| Compound | Case | Functional | Remark | Result |
|---|---|---|---|---|
| amorphous In-Ga oxide (In:Ga = 1:5) | O atom (bonded to 3 Ga; to 1 In and 2 Ga without the defect; 2.57 Å from the defect) at interstitial H (charge -1; as a hydroxyl; nearest metals Ga at 2.3 Å, Ga at 2.5 Å, Ga at 2.6 Å, Ga at 2.7 Å and Ga at 2.7 Å) | r2SCAN | such values missed their lab check; a learned potential made the glass; metals trap two of the electrons, and in HSE06 such forms are almost never as stable as charge +1; includes a lasting rearrangement of the glass | ¹⁷O NMR quadrupolar coupling parameter C_Q -4.40 MHz; asymmetry parameter of the nuclear quadrupole interaction 0.79 |
| In-Ga-O in the amorphous phase (In:Ga at. ratio 2:1) | O atom (bonded to 1 In and 2 Ga; 2.56 Å from the defect) at interstitial H (charge -1; as H on metal; nearest metals Ga at 1.7 Å, In at 1.9 Å, In at 2.9 Å, In at 3.2 Å and Ga at 3.6 Å) | HSE06 on r²SCAN geometries | such values missed their lab check; a learned potential made the glass; usually not the lowest form at this charge | ¹⁷O NMR quadrupolar coupling parameter C_Q 6.44 MHz |
| Ga-Zn-O in the amorphous phase (Ga:Zn at. ratio 2:1) | O atom (bonded to 2 Ga and 1 Zn; 2.87 Å from the defect) at an O vacancy with one H 2.8 Å away (charge -1; as H on metal; the missing O was bonded to 2 Ga and 1 Zn; the metals nearest to the vacant site are Ga at 1.5 Å, Ga at 1.5 Å, Zn at 2.6 Å, Ga at 3.5 Å and Zn at 3.5 Å) | LAK on r²SCAN geometries | such values missed their lab check; a learned potential made the glass; metals trap two of the electrons | ¹⁷O NMR quadrupolar coupling parameter C_Q 4.56 MHz |
| amorphous mixed oxide of indium, gallium and zinc in the atomic proportions 2:3:1 | O atom (bonded to 1 In, 2 Ga and 1 Zn; 2.59 Å from the defect) at interstitial H (charge +1; as a hydroxyl; nearest metals Zn at 2.3 Å, Zn at 2.4 Å, Ga at 2.4 Å, Ga at 2.5 Å and In at 3.0 Å) | LAK on r²SCAN geometries | such values missed their lab check; a learned potential made the glass | ¹⁷O NMR quadrupolar coupling parameter C_Q 1.77 MHz |